DFT results

δ-WN(11-20) slab (P-6m2), 9.9 Å thin film; r2SCAN; work function 4.47 eV [experiment: WN (phase not stated): work function 5 eV]
NbMoS2Se2, isolated sheet; r2SCAN (remark: doubtful); work function 5.83 eV
orthorhombic RuB2(100) slab, 4.3 Å thin film; r2SCAN; work function 4.91 eV
B1 InN(001) slab, 13.9 Å thin film; revPBE (remark: doubtful); work function 4.06 eV
Cu2As(001) slab (P4/nmm), 17.8 Å thin film; PBEsol+D3(BJ); work function 4.83 eV
Bi2In2As3Br3 (Cm), sheet, 3 layers; PBE+D3 (remark: doubtful); work function 5.30 eV
L10 AuCu (P4/mmm), (110) surface, 8.0 Å film; RPBE; work function 4.32 eV
FePCl(100) slab (Pmn21), 8.3 Å thin film; LDA (remark: doubtful); work function 5.44 eV
B2 NiMn(110) slab (Pm-3m), 16.3 Å thin film; PBEsol; work function 4.72 eV
EuGe2-type BaSi2(11-20) slab, 10.2 Å thin film; PBEsol; work function 2.87 eV
TiMo2Si6(001) slab (C222), 6.5 Å thin film; PBE; work function 4.11 eV
CoNiSi2(010) slab (Pmn21), 5.1 Å thin film; r2SCAN; work function 5.01 eV
IrPtGeSi (P21/m), (010) surface, 3.7 Å film; PBE; work function 4.61 eV
NbWSi4(010) slab (Cmmm), 16.1 Å thin film; r2SCAN+rVV10; work function 4.40 eV
IrPd3(10-10) slab (P-3m1), 7.0 Å thin film; PBEsol; work function 5.39 eV
NiSi2(11-20) slab (P-3m1), 4.3 Å thin film; PBE; work function 4.44 eV [experiment: NiSi2 (Fm-3m): work function 5.03 eV]